{"formula": "single Re atom on unsupported single-vacancy (SV) graphene, one C removed and the 3 vacancy-edge atoms exchanged for N", "xc": "r²SCAN+rVV10", "remark": "this method missed its lab check; a second code binds it more weakly", "energy relative to the free atom (at the transition state for passing through) [eV]": -2.07}
{"formula": "cobalt monosilicide", "sg": "P213", "case": "Mn dopant on a Si site", "xc": "r²SCAN + defect scattering theory", "remark": "not checked against measurements; only the initial slope, as a whole at.% may add far less; the functionals differ widely", "residual resistivity in the dilute limit [μΩ cm per at.%]": 936}
{"formula": "gaseous Se(OH)2⁺", "case": "doublet, cation of: dihydroxoselenium", "xc": "ωB97X-D3(BJ)", "zero-point energy [eV]": 0.730, "lowest harmonic wavenumber [cm-1]": 134, "highest harmonic wavenumber [cm-1]": 3726}
{"formula": "Ru(0001) surface with a monolayer of hydrogen adsorbed at fcc hollow sites", "case": "Si atom (in C7H20NSi, which has no bond to the surface; bonded to 3 C and N) of reacted SiMe3(NEt2) (turned into C7H20NSi (with H from the slab, with no bond to the surface)), adsorbed at an areal density of 0.99/nm²", "xc": "PBEsol ΔSCF on r²SCAN+rVV10 geometries", "remark": "its lab check passed, but had no case like this; other products may be lower; the hole is probably overscreened in this small cell; a charge-transfer final state, so the main line may lie higher", "core-level Si 2p3/2 binding energy (from the Fermi level, calibrated to one measured line) [eV]": 102.45}
{"formula": "the transition state of the gas-phase oxidative addition Ru(chd)(CO)2 + NH3 → RuH(NH2)(chd)(CO)2", "case": "singlet path; chd: 1,3-cyclohexadiene", "xc": "ωB97X-D3(BJ)", "N-H distance (breaking bond) [Å]": 1.66, "N-H Mayer bond order (breaking bond)": 0.31, "Ru-N distance (forming bond) [Å]": 2.16, "Ru-N Mayer bond order (forming bond)": 0.65, "Ru-H distance (forming bond) [Å]": 1.59, "Ru-H Mayer bond order (forming bond)": 0.59}
{"formula": "bare Cu(111)", "case": "MoCl5 adsorbed on a full inhibitor layer of 3-hexyne (bound by hexyne → C6H9* + ½ H2; 2.7 per nm²), less one molecule per cell,, 1.48 nm² cell", "xc": "optB88-vdW//r²SCAN+rVV10", "remark": "not checked against measurements; the inhibitors move aside, over an unknown barrier", "molecular adsorption energy (negative if bound) [eV]": -2.74}
{"formula": "pristine RuAl(110)", "case": "surface Ru atom (bonded to 6 Al and 4 Ru, and to O of the adsorbate; level with the adsorbate-free surface's top heavy atom; one of 4 alike) beside reacted O3 (split into 3 × O (on Al and Ru)), adsorbed at an areal density of 1.00/nm²", "xc": "PBEsol ΔSCF on r²SCAN+rVV10 geometries", "remark": "its lab check passed, but had no case like this; its calibration, in a metal, may not carry over; other products may be lower", "core-level Ru 3d5/2 binding energy (from the Fermi level, calibrated to one measured line) [eV]": 279.00}
{"formula": "formation of H2O and Ge(OH)(SiH3)2(OGeH3) from H2O2 and Ge(OH)(GeH3)(SiH3)2 in aqueous solution", "case": "1 mol dm⁻³ in pure water, undissociated forms, no explicit solvent", "xc": "PBE0-D3(BJ)/SMD//B3LYP-D4", "remark": "checked against only a few measurements", "Gibbs energy of reaction at 25 °C [kJ/mol]": -342.3}
{"formula": "oxygen vacancy with 2 incorporated hydrogen atoms near the interface of amorphous SiO2 on amorphous InGaZnO4", "case": "0.3 Å from interface 1 on the amorphous SiO2 side", "xc": "r2SCAN", "remark": "one site in one model; a nearby site is lower; a lower state of another sort isn't counted; not checked against measurements", "binding energy (positive if bound) relative to 2 separate atoms of interstitial H 4.1 Å into the amorphous SiO2 (Fermi level at the CBM of amorphous InGaZnO4) [eV]": 2.35}
{"formula": "the reaction CF3CO* → CF3* + CO* on Rh(111) precovered with 6.0 O per nm²", "case": "1.01 nm² cell", "xc": "harmonic transition-state theory on rev-vdW-DF2", "remark": "this method missed its lab check on clean surfaces' barriers; the layer rearranges into a higher form than its reference, and a lower one may exist", "log10 of the forward rate constant in s⁻¹ (200 °C)": -2.9, "log10 of the forward rate constant in s⁻¹ (300 °C)": 0.2, "log10 of the forward rate constant in s⁻¹ (400 °C)": 2.3, "log10 of the backward rate constant in s⁻¹ (300 °C, per site at unit coverages)": -9.1}
{"formula": "aqueous cleavage of the Si-O bond of Si(OH)3-OAl(OH)3⁻ (a cluster model of a silicate of Al) by HF2⁻", "case": "3 additional explicit H₂O, etchant at 1 mol L⁻¹, associative reaction path", "xc": "ωB97M-V/SMD//B3LYP-D4", "remark": "this method missed its lab check; continuum solvation is poor at so high a charge; the metal has fewer neighbors than in many solids, so may react far more easily than its film; the metal may hold too few waters; forms with a further bridge, which can be much lower, were left out", "Gibbs energy barrier at 25 °C (largest rise from the reactants or any minimum reached first) [kJ/mol]": 59.4, "log10 of the Eyring rate per bond in s⁻¹ (25 °C, 1 mol/L of etchant)": 2.4}
{"formula": "otherwise H-covered Si(110)", "case": "reaction SiH2Cl2(g) → SiH2Cl* + Cl* (dissociative adsorption) at two bonded surface atoms (bare Si and bare Si), 1.25 nm² cell", "xc": "HSE06-D3(BJ)//r²SCAN+rVV10 with a ωB97M-V cluster correction", "remark": "r2SCAN+rVV10 missed its lab check on barriers", "activation barrier (from the adsorbed state) [eV]": 0.10, "transition-state energy (relative to the separated reactants) [eV]": -0.40, "reverse barrier [eV]": 1.95, "overall barrier (largest rise from any state to a later one) [eV]": 0.10}
{"formula": "a-Si3N4 surface bearing 4.3 NH2 groups and 4.3 NH groups per nm²", "case": "tricarbonyl(cycloheptatriene)molybdenum adsorbed on a full inhibitor layer of acetylacetone (enol) (bound by Hacac + NH2* → C5H7O2* + NH3; 3.4 per nm²), less one molecule per cell,, supercell area of 1.16 nm²", "xc": "ωB97M-V//r²SCAN+rVV10", "remark": "not checked against measurements; one patch of a glass that a learned potential made; the slab has a lower form", "molecular adsorption energy (negative if bound) [eV]": -0.86}
{"formula": "α-Al2O3", "sg": "R-3c", "case": "Re on Al's site, charge +1, 3 unpaired electrons, no free-carrier scattering, 1e20 defects/cm³, averaged over directions", "xc": "HSE06 (partly with r²SCAN force constants) + T-matrix and Boltzmann transport", "remark": "the same calculation in r2SCAN missed its lab check on dopants that give free carriers; the defect's scattering is probably a little low; leaves out scattering by the defect's spin or reorientation; may not be converged in the phonon mesh", "lattice thermal conductivity at 200 K [W/(m K)]": 37.3, "lattice thermal conductivity at 400 K [W/(m K)]": 19.0, "lattice thermal conductivity at 600 K [W/(m K)]": 13.3}
{"formula": "the aqueous oxidation of the Si-H bond of Si(OSiH3)3-H (a cluster model of silicon's native oxide) by H2O2 with HF", "case": "3 further explicit waters, etchant at 1 mol/L, its parts already together, multistep oxidation", "xc": "ωB97M-V/SMD//B3LYP-D4", "remark": "this method missed its lab check", "gas-phase electronic part of the Gibbs energy barrier at 25 °C [kJ/mol]": 55.1, "continuum solvation part of the Gibbs energy barrier at 25 °C [kJ/mol]": 17.3, "zero-point part of the Gibbs energy barrier at 25 °C [kJ/mol]": -3.0, "thermal enthalpy part of the Gibbs energy barrier at 25 °C [kJ/mol]": -3.4, "entropic (-TΔS) part of the Gibbs energy barrier at 25 °C [kJ/mol]": 63.6}
{"formula": "one Na atom on free-standing monolayer 1H-MoTe2 with O in place of one Te of the upper face", "case": "where it lands from above, in a periodic sheet of 63 atoms", "xc": "r²SCAN+rVV10", "highest filled level relative to the vacuum (on the atom's side) [eV]": -3.98, "lowest empty level relative to the vacuum (on the atom's side) [eV]": -3.57}
{"formula": "amorphous Ta2O5 with 4.7 OH per nm²", "case": "reaction O-H* + Hf(NMe2)4 → O-Hf(NMe2)3* + HNMe2 (Hf(NMe2)4 = tetrakis(dimethylamido)hafnium) at a full inhibitor layer of (dimethylamino)trimethylsilane (bound by SiMe3(NMe2) + H* → SiC3H9* + C2H7N; 3.9 per nm²), less one molecule per cell,, 1.27 nm² cell", "xc": "HSE06-D3(BJ)//r²SCAN+rVV10", "remark": "not checked against measurements; an unconfirmed saddle; one patch of a glass that a learned potential made; the slab has a lower form", "transition-state energy (relative to the separated reactants) [eV]": -0.36, "activation barrier (from the adsorbed state) [eV]": 0.34}
{"formula": "bare m-HfO2(-111) surface", "case": "etch step NF3(g) → F (on 1 Hf) + NF2 (on 1 Hf) (NF3 breaking its N-F bond), cell area 1.31 nm²", "xc": "rev-vdW-DF2//r²SCAN+rVV10", "remark": "not checked against measurements", "adsorption energy before reaction (negative if bound) [eV]": -0.33, "reaction energy (from the separated reactants to the product) [eV]": -0.58}
{"formula": "scission of Rh(CH2CHCH2)* into Rh(CH2CCH2)* and H* on Si-terminated MnP-type RhSi(011) (cell axes ordered b < a < c)", "xc": "optB88-vdW//rev-vdW-DF2", "remark": "the same calculation in rev-vdW-DF2 missed its lab check; the barrier may be too low, as DFT didn't follow the whole path", "activation barrier from the adsorbed reactant [eV]": 1.53}
{"formula": "gas-phase dissociation Sn(NMe2)4 → Sn(NMe2)3 + NMe2", "xc": "PBE0-D3(BJ)//ωB97X-D3(BJ)", "remark": "not checked against measurements", "bond dissociation energy at 0 K [eV]": 2.17}
{"formula": "quartz (silica)", "sg": "P3221", "case": "Cu dopant on a Si site, charge 0, spin 3/2, about C2 symmetry, nucleus: O with 2 Si at 1.61 to 1.62 Å, 4.23 Å from the atom with the most spin, mean of 2 alike", "xc": "DD-PBE0 on HSE06 geometries", "isotropic ¹⁷O hyperfine coupling a [MHz]": -0.60, "axial ¹⁷O hyperfine coupling b (A∥ = a + 2b) [MHz]": -1.71, "quadrupole coupling eQVzz/h of ¹⁷O [MHz]": -5.35, "net spin on the atom (in its Voronoi cell) [electrons]": 0.025}
{"formula": "titanium monosilicide(111) surface", "sg": "Pnma", "case": "outer planes as cut: Ti/Si/Ti/Ti at depths of 0.0/0.1/0.4/0.7 Å, axes: 6.5 × 3.6 × 5.0 Å", "xc": "r²SCAN+rVV10//rev-vdW-DF2", "remark": "not checked against measurements", "work function [eV]": 3.95}
{"formula": "wurtzite AlN with Gd on 16.7% of the cation sites", "case": "(0001) film at +1% biaxial strain, one quasi-random Al40Gd8N48 cell", "xc": "r²SCAN+rVV10", "remark": "not checked against measurements", "lattice constant a [Å]": 3.260, "lattice constant c [Å]": 5.067}
{"formula": "Ir", "sg": "Fm-3m", "case": "Ti on Ir's site", "xc": "r²SCAN + defect scattering theory", "remark": "spin-orbit coupling would change it", "residual resistivity in the dilute limit [μΩ cm per at.%]": 2.85}